First-principles data

According to B3LYP, K3SmGa3B12S12I in P6322 (single point on the r2SCAN geometry) (remark: 4f levels left out) has a calculated least direct gap of 3.90 eV. In the lab, it shows an optical gap of 2.35 eV (diffuse reflectance).